Computed values

[r2SCAN+rVV10 on r2SCAN geometries] Mo (space group Im-3m), cleavage along a (100) plane doped with Cu at Mo sites, 2.52 Cu per nm² or 1 per 4 primitive cells of the plane, neutral cell, cut between atomic planes 1.58 Å apart (remark: the same calculation in r2SCAN missed its lab check; r2SCAN probably overstates the clean faces' magnetism): E_seg per Cu atom (bulk → relaxed cleavage surface, negative values weaken cohesion) = -1.97 eV, relative change in relaxed cleavage energy compared with the pristine crystal = -10.6 %